DFT results

MgPb$_{2}$S$_{2}$Se (P3m1); LDA; hole effective mass m$_{h}$* harmonically averaged over directions: 0.628 mₑ
Zn$_{4}$Te$_{3}$S (P$\bar{4}$3m), biaxially strained by -2.4% in the (001) plane; PBE+D3(BJ); hole effective mass m$_{h}$* harmonically averaged over directions: 0.209 mₑ; energy relative to the unstrained structure: 6.183 meV per atom; mean biaxial stress (tension positive): -1.827 GPa
VMoSSeTe$_{2}$ (P3m1); SCAN; mean density of states in a window of roughly ±0.4 eV centred on E$_{F}$: 0.200 states/eV per atom; spin polarization near the Fermi level: -19.43 %; maximum atom-resolved spin moment: 1.019 μ_B
ScCu$_{2}$GaO$_{4}$ (P$\bar{3}$m1); PBE; electron effective mass: 0.46 mₑ
PtIr$_{3}$GeSi$_{3}$ (Pm), +0.8% [010] uniaxial strain; PBEsol; maximum first-shell bond length around silicon: 2.849 Å; ⟨ε$_{⊥}$⟩: -0.262 %
GeSe$_{2}$ (P$\bar{3}$m1); rev-vdW-DF2 (remark: without LO-TO splitting); top zone-centre optical mode: 262 1/cm
Co$_{2}$FeAl (Cmcm); PBE+D2; calculated band gap E$_{g}$: 0.00 eV
Mg$_{2}$STe (P4/mmm), at p = 8 GPa; GW (G0W0 from PBE); calculated smallest direct gap: 2.404 eV
InAlPSb (R3m); PET-OMat-S (machine-learned potential); bulk elastic modulus: 53 GPa
Fe3Co2Ni7 (P-4m2); SevenNet-0 (machine-learned potential); C$_{44}$: 70.91 GPa; Voigt-Reuss-Hill Poisson ratio ν$_{VRH}$: 0.360; longitudinal sound velocity v$_{l}$ (polycrystalline): 5.137 km s⁻¹; transverse acoustic velocity v$_{T}$ in polycrystalline form: 2.404 km s⁻¹; θ$_{D}$ from the mean sound velocity: 361.6 K
MgCdZn$_{2}$O$_{4}$ (Pmm2), biaxially strained by -3% in the (100) plane; HSE06@PBE; calculated band gap E$_{g}$: 2.51 eV
MgCd$_{2}$HgTe$_{4}$ (Pm), -0.75% [010] uniaxial strain; PBE+D3(BJ); calculated smallest direct gap: 0.827 eV
Ga$_{2}$Al$_{2}$SnO$_{8}$ (C2/m), +2% biaxial (001) strain at constant perpendicular cell length; PBEsol; calculated smallest direct gap: 2.478 eV
Na$_{2}$BaV$_{2}$O$_{7}$ (Cmcm); r²SCAN; net magnetization: 0.00 Bohr magnetons per atom
MoSeTe (P$\bar{3}$m1); LDA (remark: doubtful: it includes the strain energy of another functional's geometry); formation energy from the elements: -0.49 eV atom⁻¹
HgMg$_{2}$SeTe$_{2}$ (P3m1); PBEsol; lattice parameter along the a axis: 4.473 Å; lattice constant c: 10.83 Å; density: 5.160 g/cm3; ⟨d$_{NN}$⟩: 2.691 Å; smallest first-neighbour distance of mercury: 2.784 Å; maximum first-shell bond length around mercury: 2.807 Å